Cl_O in amorphous Ga-Zn oxide (Ga:Zn = 1:1), at an O site with original bond lengths of 1.83 and 1.84 Å (Ga–O) and 1.98 Å (Zn–O)
functional: r²SCAN
remark: a learned potential made the glass; not checked against measurements; one site in one model; one of its charges may have a lower form; the ion has left its site, so it's more like an interstitial near a neutral vacancy; includes a lasting rearrangement of the glass
trap depth Ec − Et (−/+): -0.29 eV

hydroxylated (-111)-oriented monoclinic HfO2 surface with 2.3 × 10¹⁴ terminal and 2.3 × 10¹⁴ bridging OH per cm², band of the Hf-O stretch of OH bonded to Hf (one mode per cell) at the reacting site before the step O-H* + TiCl4 → O-TiCl3* + HCl, supercell cross-section 1.3 nm²
functional: r2SCAN+rVV10
remark: such values missed their lab check in r2SCAN+rVV10; less sure, as it couples to atoms that were held
harmonic wavenumber: 540 1/cm

4H-SiC, pair made of fluorine substituting for carbon and vanadium substituting for silicon, minimum-energy configuration at every charge state
functional: HSE
remark: not checked against measurements
trap level Et − Ev (−/0): 2.59 eV
linear pressure coefficient of ε(0/-1) − E_VBM: 4 meV/GPa
∂(E_CBM − ε(0/-1))/∂P: -2 meV/GPa

breaking of the Si-O bond in a cluster model of SiO2, SiF3-OSiH3, on reaction with HF2⁻ in the aqueous phase, no further explicit solvent waters, etchant at 1 M, associative pathway
functional: PBE0-D3(BJ)/SMD//B3LYP-D4
remark: this method missed its lab check; no saddle was found, so a constrained structure stands in for it; with so few waters the separated reactants lie too high, so the etchant seems too reactive
free energy of the Si–F bond-forming transition state TS1 relative to the isolated reactants at 25 °C: 21.7 kJ mol⁻¹

W(001)/orthorhombic Hf0.5Zr0.5O2/W(001) stack, O atom (bonded to 2 Zr at 2.02 to 2.15 Å and 1 Hf at 2.29 Å; 2.1 Å from the defect's centre; 4.0 Å into the orthorhombic Hf0.5Zr0.5O2 from the electrode's outer plane that the polarization points towards) at an O vacancy (2.0 Å into the orthorhombic Hf0.5Zr0.5O2 from the electrode's outer plane that the polarization points towards) in a stack
functional: PBEsol ΔSCF on r2SCAN geometries
remark: atoms' shifts narrowly missed their lab check; one small model of the interface; the shift's zero is unsure by a few tenths of an eV
O 1s core-level binding-energy shift relative to the mean line 3 to 5.5 Å from the metal in the defect-free orthorhombic Hf0.5Zr0.5O2: -0.42 eV
initial-state part of the O 1s shift (relative to the mean line 3 to 5.5 Å from the metal in the orthorhombic Hf0.5Zr0.5O2 without the defect): -0.18 eV
final-state (screening) part of the O 1s shift (relative to the mean line 3 to 5.5 Å from the metal in the orthorhombic Hf0.5Zr0.5O2 without the defect): -0.24 eV

amorphous indium gallium oxide with an atomic In:Ga ratio of 1:5, Ga atom (bonded to 5 O; 3.80 Å from the defect) at an O vacancy holding one H (charge +1; as H on metal; the missing O was bonded to 3 Ga; nearest metals Ga at 1.8 Å, Ga at 1.9 Å, Ga at 2.2 Å, Ga at 3.6 Å and Ga at 3.8 Å)
functional: HSE06 on r2SCAN geometries
remark: such values missed their lab check; a learned potential made the glass
C_Q (e²qQ/h) of ⁷¹Ga: -18.9 MHz

α-cristobalite SiO2(101) surface with 4.9 single silanol groups per nm², band of the umbrella of CH3 bonded to C (mixed with the wag of CH2 bonded to C and N; 2 modes per cell) at the reacting site after the step O-H* + SiMe3(NEt2) → O-SiMe2(NEt2)* + CH4, supercell cross-section 1.6 nm²
functional: rev-vdW-DF2
remark: not checked against measurements; the product may have lower forms
surface-normal component of the infrared intensity per cell: 18 km/mol

Si(100)-(2×1), with one Cl on each dimer atom, one impact of a neutral 25 eV He atom, incident along the normal, aimed at a point 0.1 Å from the highest Si atom, on a line that passes 0.75 Å from Cl 1.9 Å above the top and 0.10 Å from Si at the top, slab at 0 K, at the moment of the greatest force on the projectile
functional: r²SCAN
remark: not checked against measurements; one trajectory, not a mean
potential energy relative to the slab at rest and the projectile at infinity: 17.25 eV

clean Pt(111), surface Pt atom (bonded to 2 H and 9 Pt; 0.1 Å above the adsorbate-free surface's top heavy atom; one of 2 alike) beside reacted SiH3(NiPr2) (split into C6H14NSi (on Pt) and 3 × H (on Pt)), surface coverage 0.94 nm⁻²
functional: PBEsol ΔSCF on r2SCAN+rVV10 geometries
remark: its lab check passed, but had no case like this; other products may be lower
Pt 4f7/2 BE (vs. EF, one-point calibration to experiment): 70.97 eV
Pt 4f7/2 chemical shift referenced to the substrate's own Pt 4f7/2 line: -0.10 eV

InGaZnO4 (space group P2/m), Li on Zn's site next to Sn on Ga's site, Ga and Zn ordered in rows, charge +1, spin 1/2, about C1 symmetry
functional: PBEsol on HSE06 geometries
net unpaired spin on all gallium atoms combined: -0.01 electrons
net unpaired spin on all indium atoms combined: 0.00 electrons
net unpaired spin on all lithium atoms combined: 0.00 electrons
net unpaired spin on all oxygen atoms combined: 0.94 electrons
net unpaired spin on all tin atoms combined: 0.00 electrons
net unpaired spin on all zinc atoms combined: 0.07 electrons

bare RuAl(110), C atom (bonded to 3 H and Si; one of 6 alike) of intact adsorbed SiMe3(NHSiMe3), coverage 1.00 per nm²
functional: PBEsol ΔSCF on r2SCAN+rVV10 geometries
remark: not checked against measurements; at best metastable, as a reacted form is lower; the hole is probably overscreened in this small cell; a charge-transfer final state, so the main line may lie higher
core-level C 1s binding-energy shift (relative to C bonded to 3 H and Si in gaseous SiMe3(NHSiMe3), after adding the adsorbate-free surface's work function): 0.07 eV

the aqueous reaction H3PO4 + SiF3(OAl(OH)2(H2O)) → SiF3(OP(O)(OH)2) + Al(OH)3(H2O), undissociated molecules at 1 mol/L in pure water, no explicit solvent
functional: DLPNO-CCSD(T)/CBS//B3LYP-D4 plus ωB97M-V/SMD solvation
remark: checked against only a few measurements
ΔG_rxn at 25 °C: 51.5 kJ mol⁻¹

amorphous indium zinc oxide with an atomic In:Zn ratio of 1:2, O atom (neighbours Zn at 1.89 Å (which has 3 O), Zn at 1.96 Å (4 O), Zn at 2.00 Å (4 O), Zn at 2.05 Å (4 O); 3.11 Å from the defect) at an O vacancy (charge 0; the missing O was bonded to 2 In and 2 Zn; nearest metals In at 1.5 Å, Zn at 1.9 Å, Zn at 2.4 Å, In at 2.5 Å and Zn at 2.9 Å)
functional: r²SCAN
remark: such values missed their lab check; a learned potential made the glass; includes a lasting rearrangement of the glass
nuclear quadrupole coupling constant C_Q of ¹⁷O: 2.31 MHz
asymmetry parameter of the nuclear quadrupole interaction: 0.38

NiAl (space group Pm-3m), randomly placed Ag atoms on Al sites, 6.1 per 100 lattice sites, or 12% of the Al sites, atoms at rest, averaged over directions
functional: PBEsol + Kubo-Greenwood
residual resistivity ρ0: 10.2 μΩ-cm
ratio of residual resistivity ρ0 to defect content: 1.7 μΩ cm per % of sites

(Sr, Ge)-codoped w-GaN with Sr on 4.17% and Ge on 4.17% of cation sites, relaxed lattice parameters and positions (zero stress), one Ga44Sr2Ge2N48 SQS, no configurational averaging
functional: GGA-PBEsol
remark: not checked against measurements
piezoelectric coupling coefficient kt^2: 1.5 %

HfSiO4 in the amorphous state, reaction Hf-O + CH3OH → Hf-OCH3 + H-O of one molecule with one Hf-O bond, one 2 Å bond chosen for a low-energy saddle point, first coordination shell 6 O around the attacked Hf and 1 Si + 1 Hf around the leaving O, whose bond angle is 164°
functional: r2SCAN+rVV10
remark: this method missed its lab check on reaction energies; a learned potential made the glass; other bonds change too; the search is unsure in glasses with a metal
ΔG of reaction at 25 °C, 1 bar per gas: -0.45 eV
ΔG of reaction at 400 °C, 1 bar per gas: 0.28 eV
ΔG of reaction at 900 °C, 1 bar per gas: 1.21 eV